Computed values

We ran r²SCAN on Si2GeC [P-4m2] (remark: doubtful: it includes the strain energy of another functional's geometry) and found that its energy of mixing from SiGe and SiC in the F-43m structure is 454.3 meV/atom.